First-principles data

We ran EAM (force field) on Al₂Ni₃PdZr₂ (#156) and found that its lowest zone-centre optic mode frequency (negative when imaginary) is 82.82 cm-1.

We ran r2SCAN+D3(BJ) on Zr4S5Se3 (Pm) and found that its calculated min. direct gap is 0.970 eV.

We ran r2SCAN meta-GGA on VTa₃ (#10) and found that its average DOS within approximately ±0.2 eV of the Fermi level is 1.435 states/eV per atom, its avg. Fermi velocity vF is 3.724 10⁵ m/s, its orientationally averaged unscreened plasma frequency is 7.219 eV and its ⟨ρλ⟩ (orientational average) is 4.922 10⁻¹⁶ Ω m².

When TiAgRbF₆ (#149) (with the lattice vectors of KAgTiF₆) is calculated with r2SCAN+D3(BJ)-ATM (remark: without LO-TO splitting), the highest optical phonon frequency at Γ is 607 cm-1.

When Ti₈Si₅C (#82) is calculated with MS-PBEl, the average DOS within approximately ±0.4 eV of the Fermi level is 0.630 states/eV per atom.

When ZnLi₂AsS₄ (#121) is calculated with DFT (PBEsol), the mean atomic volume is 20 Å³/atom.

We ran DFT (PBEsol) on Ga₅CuZr (#123) and found that its electrical resistivity at 300 K is 32 uOhm cm.

We ran DFT (PBEsol) on ZnCu₂SiSe₂Te₂ (#42) (-2% strain applied along the [001] axis) (remark: without LO-TO splitting) and found that its highest optical phonon frequency at Γ is 366 cm-1.

We ran DFT (PBEsol) on GaGeO₃ (#162) and found that its direction-averaged hole mass mh (harmonic mean) is 0.821 m₀, its G_VRH is 57.93 GPa, its isotropic Young's modulus in the Voigt–Reuss–Hill (VRH) scheme is 150.7 GPa, its elastic constant C11 is 264.5 GPa and its elastic constant C12 is 93.58 GPa.

We ran MACE-MPA-0+D3(BJ) (machine-learned potential) on GaNaSTe (#9) (remark: doubtful: it relaxed to a cell whose proportions differ from the given one's by over 8%; without LO-TO splitting) and found that its highest optical phonon frequency at Γ is 342 cm-1.

When Bi₃Al₅Se₃ (#25) is calculated with r2SCAN meta-GGA, the lowest zone-centre optic mode frequency (negative when imaginary) is 33.91 cm-1, the lattice thermal conductivity (κxx + κyy + κzz)/3 at 300 K is 6.805 W/(m·K) and the direction-averaged lattice contribution to the thermal conductivity at 300 K with every element isotopically pure is 6.904 W/(m·K).

When Ti₂W₂S₇Se (#156) is calculated with GFN1-xTB (tight binding) (remark: doubtful: it relaxed to a cell whose proportions differ from the given one's by over 8%; without LO-TO splitting), the highest optical phonon frequency at Γ is 438 cm-1.

When NbN (I41md) (+2.4% biaxial strain in the (001) plane, other dimensions held) is calculated with DFT (PBEsol) (remark: without LO-TO splitting), the highest optical phonon frequency at Γ is 560 cm-1.

We ran r2SCAN+rVV10 on SnCrO₂ (#194) and found that its average DOS within approximately ±0.2 eV of the Fermi level is 0.101 states/eV per atom, its spin polarization near EF is 4.37 % and its maximum spin magnetic moment on a single atom is 2.622 μ_B.

When Cu4SnSb (P4/mmm) is calculated with r2SCAN+SOC, the formation energy per atom is 0.2 eV per atom.

We ran M11-L on AuCa₂P (#225) and found that its direction-averaged hole mass mh (harmonic mean) is 0.171 m₀.

When SnPb₂GeP₄ (#82) (with the lattice vectors of Cd₂SnGeP₄) is calculated with SCAN, the calculated band gap is 0.0 eV.

When CsNaS (P4/nmm) is calculated with HSE06 hybrid DFT, the calculated band gap is 3.5 eV.

We ran r2SCAN meta-GGA on ilmenite-type NiMnO₃ and found that its lowest zone-centre optic mode frequency (negative when imaginary) is 196.8 cm-1.

When AuCuPt₂ (#139) is calculated with PET-OMAD-S (machine-learned potential) (remark: without LO-TO splitting), the highest optical phonon frequency at Γ is 192 cm-1.

We ran vdW-DF-cx on Ti2NbTa3N6 (R3) and found that its average DOS within approximately ±0.4 eV of the Fermi level is 0.408 states/eV per atom.

We ran BEEF-vdW on Pt3Pd (Pm-3m) and found that its formation energy per atom is 0.0 eV per atom.

We ran DFT (PBEsol) on TaNbV4 (F-43m) and found that its electrical resistivity at 300 K is 93 uOhm cm.

We ran rVV10 on Sc₂SiGeSe₆ (#146) ((0001)-plane biaxial strain: -3%) and found that its lowest zone-centre optic mode frequency (negative when imaginary) is 78.63 cm-1.